At the r2SCAN0 level, monoclinic Ag3AuHg4Te4I4 (Pm, #6) (remark: doubtful: it includes the strain energy of another functional's geometry) shows a ΔE_mix vs. Pmma AgHgTeI and Pmma AuHgTeI of 11.01 meV atom⁻¹.